Q: What does HSE give for CaLiLuIn in F-43m?
A: The calculated band-gap energy is 0.00 eV.

Q: What does SCAN+rVV10 give for TaMoS3Te in P3m1?
A: The ΔH_f is -0.89 eV per atom.